Simulation summary

Cu2TiS3 (Cc, #9)
functional: PBEsol
hole eff. mass (directional harmonic avg.): 0.723 m_0